Calculated properties

oxygen vacancy in amorphous Ga2O3, 180-atom sample no. 1 by r²SCAN (remark: a learned potential made the glass; not checked against measurements; the RPA puts such levels lower in energy) → EC − ε(+2/0) with each charge state at its lowest-energy site 0.10 eV
gaseous Mo(OMe)3, name: trimethoxomolybdenum by r2SCAN-D4//ωB97X-D3(BJ) (remark: not checked against measurements; a ground state's spin is unsure) → adiabatic ionisation potential (AIP) 6.47 eV
dehydrated a-SiO2 surface carrying free OH groups (1.4 per nm²) alongside strained, exposed Si atoms, C atom (bonded to H, O and C) of intact adsorbed MeCHO, coverage 0.69 per nm² by HSE06 ΔSCF on r2SCAN+rVV10 geometries (remark: not checked against measurements; one small patch, and a learned potential made the glass; the surface is metastable, as it has a lower form; at best metastable, as a reacted form is lower; less sure, as electrons probably drifted into a level that the hole pulls down) → core-level C 1s binding-energy shift (relative to C bonded to H, O and C in gaseous MeCHO) 1.13 eV
gaseous In(OH)3, name: trihydroxoindium by ωB97X-D3(BJ) → centre-to-ligand In–O distance 1.971 Å, bond angle ∠(O–In–O) 120 deg
an isolated pair of neutral C and Si atoms, lowest electronic state found, relative to the separate atoms by scalar-relativistic Hartree-Fock (remark: not checked against measurements) → interaction energy ΔE_int at 0.07 Å 10895.4 eV, interaction energy ΔE_int at 0.1 Å 6470.8 eV, interaction energy ΔE_int at 0.125 Å 4548.0 eV, interaction energy ΔE_int at 0.15 Å 3364.4 eV, interaction energy ΔE_int at 0.2 Å 2046.0 eV, interaction energy ΔE_int at 0.25 Å 1351.1 eV
AlB2 (space group P6/mmm), (10-11) top surface, current along [-12-10], single crystal with fully diffuse surfaces by r2SCAN + a Boltzmann size-effect model (remark: not checked against measurements; its bulk resistivity comes from a calculation that missed its lab check) → resistivity of a 5 nm wide square wire at 295 K 30.7 micro-ohm cm, resistivity of a 10 nm wide square wire at 295 K 17.4 micro-ohm cm, resistivity of a 20 nm wide square wire at 295 K 10.6 micro-ohm cm
Cu_5/β-Si3N4(0001) (bare surface), lowest flat-lying form by r2SCAN+rVV10 (remark: the surface is metastable, as it has a lower form) → shortest Cu-Cu distance in the cluster 2.34 Å, d_min to surface N 1.91 Å, Q_Bader of the cluster 1.21 e, net spin magnetization of the cluster by Hirshfeld partitioning 0.7 μB, cluster–substrate binding energy excluding the relaxation of the detached cluster (positive = bound) 11.81 eV
Ca5Au4 (space group P21/c), r2SCAN structure, axes c < a < b by r2SCAN + Boltzmann transport with a constant relaxation time (remark: this method missed its lab check on Hall coefficients for a constant mean free path) → orientationally averaged weak-field ordinary Hall coefficient at 295 K -3.15 ×10⁻¹⁰ m³/C